Computed values

CrHfSnO6 [#163] was studied in HSE, where its largest absolute integrated magnetization in any Cr atomic sphere equals 1.70 μB.